First-principles data

We ran transition-state theory on optB88-vdW//r2SCAN+rVV10 (no better than guessing on published processes) on the initial uptake of Mo(CO)6 with no inhibitor on bare Mo(110) versus chlorinated monoclinic HfO2(-111), with 2.3 terminal Cl and 6.9 bridging Cl per nm² (p<sub>precursor</sub> = 10 Pa) (remark: r2SCAN+rVV10 missed its lab check on sticking probabilities; first steps on ideal surfaces, not a film's selectivity; this approach missed its lab check on selectivity; uptake on Mo(110) may be too high) and found that its log10 of the uptake rate on Mo(110) over that on chlorinated HfO2 (150 °C) is 13.9, its log10 of the uptake rate on Mo(110) over that on chlorinated HfO2 (250 °C) is 11.8 and its log10 of the uptake rate on Mo(110) over that on chlorinated HfO2 (350 °C) is 10.3.